Calculations on Ga substituting for In (Ga_In) in K3InP2 (Ibam, No. 72) (dopant: Ga, 12.5%) with HSE yield a calculated width of the largest electronic gap close to EF of 1.489 eV and a calculated electronic gap between occupied and empty levels of 1.489 eV.